Computed values

## Fr2AgBiI6 [Fm-3m], Ge substituting for Bi, 1 in 4
DFT-PBEsol results
remark: doubtful
energy of substitution: 0.8 eV

## 9R-barium ruthenate [R$\bar{3}$m], sulfur replacing oxygen (site 2 of 2), 1 in 18
MS-B86bl results
remark: doubtful: it includes the strain energy of another functional's geometry
energy of substitution: 2.2 eV

## IrAg$_2$CuAl$_4$ [P3m1], nickel replacing iridium, 1 in 4
MACE-MPA-0 (machine-learned potential) results
energy of substitution: 0.8 eV

## Al$_6$NAsSb$_4$ [C2], selenium replacing antimony (site 1 of 4), 1 in 16
TM results
remark: doubtful: it includes the strain energy of another functional's geometry
energy of substitution: -1.4 eV

## yttrium hexaboride [Pm$\bar{3}$m], tungsten replacing yttrium, 1 in 4
N12 results
energy of substitution: 5.2 eV

## Hf$_2$Zn [I4/mmm], zirconium replacing hafnium, 1 in 18
DFT-PBEsol results
energy of substitution: 0.0 eV

## ω-tungsten diboride, cobalt replacing tungsten, 1 in 16
DFT-HSE06 results
remark: doubtful
energy of substitution: 1.7 eV

## D019 Ti$_3$Sn [P6$_3$/mmc], magnesium replacing tin, 1 in 6
DFT (LDA) results
energy of substitution: 1.9 eV

## SiC$_2$N$_4$ [Pn$\bar{3}$m], nickel replacing carbon, 1 in 16
SevenNet-0 (machine-learned potential) results
energy of substitution: 4.6 eV

## calcium iridate [P6$_3$22], gallium replacing iridium, 1 in 6
r2SCAN+SOC results
energy of substitution: -2.6 eV

## Ga$_8$P$_2$As$_3$Sb$_3$ [Pm], germanium replacing gallium (site 1 of 8), 1 in 16
DFT-r2SCAN results
remark: doubtful
energy of substitution: 1.4 eV

## LN [Pm], phosphorus replacing oxygen (2-fold site), 1 in 18
SevenNet-0 (machine-learned potential) results
energy of substitution: 4.9 eV